First-principles data

beta-Si3N4 in P63/m, Se on N's site, charge -2, spin 1/2, on the N site with 3 Si at a mean 1.74 Å, about C1 symmetry, nucleus: Si with 4 N at 1.71 to 1.74 Å, 3.02 Å from the atom with the most spin
functional: HSE
remark: this charge is never the stable one; the isotropic part lacks core polarization
principal ²⁹Si hyperfine value (smallest in size): -57.1 MHz
principal ²⁹Si hyperfine value (middle in size): -57.2 MHz
principal ²⁹Si hyperfine value (largest in size): -66.5 MHz

3C-silicon carbide in #216, interstitial silicon (Siᵢ), 3C polytype, charge +2, spin 1, about C3v symmetry, nucleus: Si with 4 C at 1.82 to 2.01 Å and 1 Si at 2.38 Å, 2.38 Å from the atom with the most spin, mean of 3 alike
functional: HSE
remark: the ground state is unsure; the cell is far too small for this state; the isotropic part lacks core polarization
principal ²⁹Si hyperfine value (smallest in size): -1.31 MHz
principal ²⁹Si hyperfine value (middle in size): -1.94 MHz
principal ²⁹Si hyperfine value (largest in size): -3.64 MHz